Simulation summary

DFT (PBEsol) gives Eu2AgCuP2 (#187) (remark: doubtful) a mean density of states in a window of roughly ±0.2 eV centred on EF of 0.875 states/eV per atom and a spin polarization P close to the Fermi level of 95.02 %.

DFT (PBE) predicts that MnCo (#166) (+2% uniaxial strain along [11-20], other dimensions held) has a mean NN distance of 2.464 Å, a shortest bond length from Co to its first coordination sphere of 2.464 Å and a d_max from Co to its first coordination shell of 2.501 Å.

LAK predicts that Ca2SnSb (#38) has a cell volume per atom of 30.9 A^3/atom.

revTPSS predicts that SnGe7 (P3m1) (remark: doubtful: it includes the strain energy of another functional's geometry) has a heat of formation of 0.04 eV atom⁻¹.

MACE-MPA-0 (machine-learned potential) gives In2SbAs (#115) (+1.5% uniaxial strain along [001]) an energy relative to the unstrained structure of 0.658 meV/atom and a uniaxial stress (+ tensile, − compressive) of 0.438 GPa.

PET-MAD-S 1.6 (machine-learned potential) gives Cd6S5Se (#156) a cell volume per atom of 25.9 A^3/atom.

EAM (force field) predicts that CoPt3Ni2 (#12) (-1.5% biaxial strain in the (001) plane) has a cell volume per atom of 12.6 A^3/atom.

HSE06 hybrid DFT predicts that Ge2SeTe (P21/m) has a calculated lowest direct bandgap of 0.995 eV.